{"formula": "trigonal K3Cl2Br", "sg": "No. 164", "case": "(0001) plane strained biaxially by -2%", "xc": "PBE", "a-axis lattice constant [Å]": 5.338, "density [g/cm^3]": 2.474, "nearest-neighbor distance averaged over all atoms [Å]": 3.299, "shortest Br–neighbor distance in the first coordination shell [Å]": 3.374}
{"formula": "orthorhombic vanadium cobalt nitride (V4Co4N)", "sg": "No. 44", "case": "-2% uniaxial strain parallel to [010]", "xc": "PBEsol", "a-axis lattice constant [Å]": 5.752, "b [Å]": 6.179, "c [Å]": 5.433, "density [g/cm^3]": 7.800, "nearest-neighbor distance averaged over all atoms [Å]": 2.006, "shortest N–neighbor distance in the first coordination shell [Å]": 1.831}
{"formula": "monoclinic Ga2AlBAs4", "sg": "No. 6", "case": "-1.5% uniaxial strain parallel to [100]", "xc": "PBE", "a-axis lattice constant [Å]": 5.483, "b [Å]": 3.898, "c [Å]": 7.849, "density [g/cm^3]": 4.721, "nearest-neighbor distance averaged over all atoms [Å]": 2.295, "shortest Al–neighbor distance in the first coordination shell [Å]": 2.437}
{"formula": "monoclinic molybdenum cobalt nickel silicide (Mo2CoNiSi8)", "sg": "No. 10", "xc": "PBE", "a-axis lattice constant [Å]": 6.397, "b [Å]": 3.677, "c [Å]": 7.671, "density [g/cm^3]": 5.120, "nearest-neighbor distance averaged over all atoms [Å]": 2.334, "lattice angle β of the conventional cell [degrees]": 106.2}
{"formula": "rhombohedral GaBN2", "sg": "No. 160", "case": "under 5 GPa pressure", "xc": "r2SCAN", "a-axis lattice constant [Å]": 2.872, "c [Å]": 14.23, "density [g/cm^3]": 5.318, "nearest-neighbor distance averaged over all atoms [Å]": 1.642, "shortest B–neighbor distance in the first coordination shell [Å]": 1.489, "maximum first-shell bond length around boron [Å]": 1.489}
{"formula": "Cr6Fe16Si7", "sg": "Fm-3m", "xc": "PBE", "a-axis lattice constant [Å]": 11.06}
{"formula": "rhombohedral RbAuC2N2", "sg": "No. 148", "case": "(0001) plane strained biaxially by -1.6%", "xc": "PBE", "a-axis lattice constant [Å]": 7.889, "c [Å]": 26.76, "density [g/cm^3]": 3.465, "nearest-neighbor distance averaged over all atoms [Å]": 1.619, "shortest Rb–neighbor distance in the first coordination shell [Å]": 3.036, "maximum first-shell bond length around rubidium [Å]": 3.099}
{"formula": "rhombohedral gallium scandium oxide (GaScO3)", "sg": "No. 161", "case": "+1.6% uniaxial strain parallel to [11-20]", "xc": "PBE", "a-axis lattice constant [Å]": 5.224, "c [Å]": 13.91, "density [g/cm^3]": 4.875, "nearest-neighbor distance averaged over all atoms [Å]": 1.981, "shortest O–neighbor distance in the first coordination shell [Å]": 1.952, "maximum first-shell bond length around oxygen [Å]": 2.197}
{"formula": "tetragonal lead tin titanium oxide (Pb2SnTiO6)", "sg": "No. 99", "case": "P4mm symmetry prior to optimization", "xc": "PBEsol", "a-axis lattice constant [Å]": 5.616, "c [Å]": 4.177, "density [g/cm^3]": 8.534, "nearest-neighbor distance averaged over all atoms [Å]": 2.047, "closest interatomic contact involving lead [Å]": 2.543}
{"formula": "orthorhombic tantalum titanium silicide (TaTi3Si4)", "sg": "No. 47", "xc": "r2SCAN", "a-axis lattice constant [Å]": 3.580, "b [Å]": 4.377, "c [Å]": 7.551, "density [g/cm^3]": 6.133, "nearest-neighbor distance averaged over all atoms [Å]": 2.595, "shortest Ta–neighbor distance in the first coordination shell [Å]": 2.624}
{"formula": "tetragonal SnGe4Se2Te3", "sg": "No. 107", "xc": "PBE", "a-axis lattice constant [Å]": 4.232, "c [Å]": 30.89, "density [g/cm^3]": 5.703, "nearest-neighbor distance averaged over all atoms [Å]": 2.753}
{"formula": "orthorhombic tungsten molybdenum sulfide (WMo3S8)", "sg": "No. 25", "case": "(010) plane strained biaxially by +1%", "xc": "r²SCAN+D3(BJ)", "a-axis lattice constant [Å]": 3.201, "b [Å]": 12.29, "c [Å]": 5.544, "density [g/cm^3]": 5.542, "nearest-neighbor distance averaged over all atoms [Å]": 2.407, "shortest W–neighbor distance in the first coordination shell [Å]": 2.403}